Simulation summary

Formula	Symmetry	System	Functional	Enthalpy of formation [eV atom⁻¹]
YPtSi2	Cmcm, #63	-	PBEsol	-1.04
LaYMnRh2	Pmmn	2 + 2 superlattice	r²SCAN	-0.67